formula & symmetry & case & method & remark & result \\
\hline
BaSb$_2$Xe$_5$F$_{22}$ & Fmmm & holes in the valence band & r2SCAN + spin-orbit coupling & The holes are so heavy that they may hop rather than move in bands, which the calculation assumes & S (600 K, doping 1e+18 cm⁻³) 698 μV/K; S (600 K, doping 1e+19 cm⁻³) 500 μV/K; S (600 K, doping 1e+20 cm⁻³) 300 μV/K; S (600 K, doping 1e+21 cm⁻³) 79 μV/K \\
GaYBa$_2$Te$_5$ & Cmc2$_1$ & holes in the valence band & HSE06 + spin-orbit coupling & - & S (600 K, doping 1e+18 cm⁻³) 538 μV/K; S (600 K, doping 1e+19 cm⁻³) 344 μV/K; S (600 K, doping 1e+20 cm⁻³) 171 μV/K; S (600 K, doping 1e+21 cm⁻³) 43 μV/K \\
Bi$_2$AlLiRb$_2$ & Ibam & conduction-band electrons & HSE06 + spin-orbit coupling & - & S (600 K, doping 1e+18 cm⁻³) -350 μV/K; S (600 K, doping 1e+19 cm⁻³) -209 μV/K; S (600 K, doping 1e+20 cm⁻³) -181 μV/K; S (600 K, doping 1e+21 cm⁻³) -114 μV/K \\
Dion–Jacobson Ta$_2$NdCsO$_7$ & P4/mmm & holes in the valence band & HSE06 hybrid DFT & - & S (600 K, doping 1e+18 cm⁻³) 753 μV/K; S (600 K, doping 1e+19 cm⁻³) 555 μV/K; S (600 K, doping 1e+20 cm⁻³) 357 μV/K; S (600 K, doping 1e+21 cm⁻³) 168 μV/K \\
Ga$_2$Yb & P6$_3$/mmc & conduction-band electrons & r2SCAN + spin-orbit coupling & The undoped crystal's own electrons and holes change the coefficient by 10 μV/K or more up to 10²¹ per cm³ at 300 K, up to 10²¹ at 600 K and up to 10²¹ at 900 K, and the second set's often at heavier doping and lower temperature too. Those values hang on the overlap, and on giving electrons and holes the same relaxation time. r2SCAN can close a real gap & S (600 K, doping 1e+18 cm⁻³) -72 μV/K; S (600 K, doping 1e+19 cm⁻³) -72 μV/K; S (600 K, doping 1e+20 cm⁻³) -72 μV/K; S (600 K, doping 1e+21 cm⁻³) -65 μV/K \\
BiSb$_3$Te$_3$S$_3$ & Cm & conduction-band electrons & r2SCAN + spin-orbit coupling & The undoped crystal's own electrons and holes change the coefficient by 10 μV/K or more up to 10¹⁹ per cm³ at 600 K and up to 10¹⁹ at 900 K, and the second set's often at heavier doping and lower temperature too. Those values hang on the gap, and on giving electrons and holes the same relaxation time. r2SCAN usually makes a gap too narrow. HSE06 gives these bands a gap of 0.27 eV & S (600 K, doping 1e+18 cm⁻³) -99 μV/K; S (600 K, doping 1e+19 cm⁻³) -195 μV/K; S (600 K, doping 1e+20 cm⁻³) -98 μV/K \\
AuK$_2$P & Cmcm & conduction-band electrons & HSE06 + spin-orbit coupling & - & S (600 K, doping 1e+18 cm⁻³) -475 μV/K; S (600 K, doping 1e+19 cm⁻³) -281 μV/K; S (600 K, doping 1e+20 cm⁻³) -118 μV/K \\
MgSeO3 & Pnma & electrons & r2SCAN + spin-orbit coupling & - & S (600 K, doping 1e+18 cm⁻³) -709 μV/K; S (600 K, doping 1e+19 cm⁻³) -511 μV/K; S (600 K, doping 1e+20 cm⁻³) -314 μV/K; S (600 K, doping 1e+21 cm⁻³) -129 μV/K \\
In$_6$Ba$_4$O$_{13}$ & Iba2 & holes in the valence band & HSE06 + spin-orbit coupling & - & S (600 K, doping 1e+18 cm⁻³) 556 μV/K; S (600 K, doping 1e+19 cm⁻³) 357 μV/K; S (600 K, doping 1e+20 cm⁻³) 161 μV/K; S (600 K, doping 1e+21 cm⁻³) 23 μV/K \\
InGaS3 & Cmc21 & holes & r2SCAN + spin-orbit coupling & - & S (600 K, doping 1e+18 cm⁻³) 746 μV/K; S (600 K, doping 1e+19 cm⁻³) 548 μV/K; S (600 K, doping 1e+20 cm⁻³) 351 μV/K; S (600 K, doping 1e+21 cm⁻³) 166 μV/K \\
YAB (YAl$_3$B$_4$O$_{12}$) & R32 & conduction-band electrons & r2SCAN + spin-orbit coupling & - & S (600 K, doping 1e+18 cm⁻³) -772 μV/K; S (600 K, doping 1e+19 cm⁻³) -574 μV/K; S (600 K, doping 1e+20 cm⁻³) -375 μV/K; S (600 K, doping 1e+21 cm⁻³) -174 μV/K \\
Li$_3$GaB$_2$O$_6$ & P$\bar{1}$ & conduction-band electrons & HSE06 + spin-orbit coupling & - & S (600 K, doping 1e+18 cm⁻³) -524 μV/K; S (600 K, doping 1e+19 cm⁻³) -328 μV/K; S (600 K, doping 1e+20 cm⁻³) -148 μV/K; S (600 K, doping 1e+21 cm⁻³) -37 μV/K \\